Compound	Case	Method	Remark	Bader charge of the attacked In [e]	Bader charge of the leaving O [e]	Bader charge of the molecule's S [e]	Bader charge of the transferred H [e]
amorphous In2O3	reaction In-O + H2S → In-SH + H-O of one molecule with one In-O bond, at one 2.14 Å bond picked as typical, with the attacked In bonded to 6 O, and the leaving O to 3 In at angles of 100° and 118° to the bond, in the product	r²SCAN+rVV10	a learned potential made the glass; other bonds change too; the molecule falls apart with no barrier; the attacked bond doesn't fully break	1.90	-1.31	-0.45	0.61